Computed values

According to r²SCAN + T-matrix and Boltzmann transport, potassium incorporated on the indium sublattice in ZnInGaO₄ (IGZO) (R3m) (modeled as ordered, 1 x 10^20 defects per cm^3 of charge -2, ignoring phonon scattering by free carriers, mean over all directions) (remark: this method missed its lab check on dopants that give free carriers; the defect's scattering is probably a little low; the real, disordered material conducts heat much less well) has a phonon thermal conductivity at 300 K with mean free paths limited to 20 nm by boundary scattering of 5.22 W/m-K, a phonon thermal conductivity at 300 K with mean free paths limited to 100 nm by boundary scattering of 9.01 W/m-K and a phonon thermal conductivity at 300 K with mean free paths limited to 1000 nm by boundary scattering of 14.8 W/m-K.